First-principles data

- cubic Th8C [#225]: r2SCAN+rVV10 density 11.87 g/cm³, energy above competing phases 44 meV/atom, cohesive energy 6.56 eV/atom, states at Fermi level 1.06 per eV per atom
- orthorhombic Tl2AuAs [#63]: r2SCAN+rVV10 density 10.95 g/cm³, energy above competing phases 30 meV/atom, cohesive energy 2.93 eV/atom, states at Fermi level 0.32 per eV per atom